Computed values

At the PBE0-D3(BJ) level, gaseous [GeF2]2 shows a shortest Ge-F distance (centre to ligand) of 1.746 Å, a longest Ge-F distance (centre to ligand) of 1.976 Å, an intrinsic atomic orbital charge on the central Ge of 1.06 e, a Bader charge on the central Ge of 1.50 e and a distance between the two central atoms of 3.113 Å.
At the ωB97X-D3(BJ) level, gaseous GeF4(NHMe2)⁻ (doublet, in loosely held pieces, anion of: (dimethylamine)tetrafluorogermanium) shows a shortest Ge-F distance of 1.772 Å and a Ge-N distance of 3.927 Å.
According to ωB97X-D3(BJ), gaseous GeF4(SMe2)⁻ (doublet, in loosely held pieces, anion of: (dimethyl sulfide)tetrafluorogermanium) has a shortest Ge-F distance of 1.770 Å and a Ge-S distance of 5.070 Å.